[PBEsol on HSE06 geometries] 4H-SiC, substitutional Cl impurity at the C site neighboring a substitutional vanadium impurity at the Si site, 4H polytype, charge +1, spin 3/2, on the quasi-cubic site of C and the quasi-cubic site of Si, about Cs symmetry, nucleus: V with 4 C at 1.98 to 2.43 Å and 1 Cl at 2.35 Å, part of the defect and with the most spin (remark: transition-metal guests' couplings missed their lab check; the orbital term is left out, and may be large): A_iso(⁵¹V) = -63.0 MHz, vanadium-51 axial hyperfine parameter b (with A∥ = a + 2b) = 23.6 MHz
[PBEsol on HSE06 geometries] monoclinic HfO2 in P2_1/c, substitutional vanadium impurity at the Hf site, charge -2, spin 3/2, about C1 symmetry, nucleus: V with 6 O at 2.04 to 2.29 Å, part of the defect and with the most spin (remark: transition-metal guests' couplings missed their lab check; the orbital term is left out, and may be large): A_iso(⁵¹V) = -120 MHz, vanadium-51 axial hyperfine parameter b (with A∥ = a + 2b) = 5.48 MHz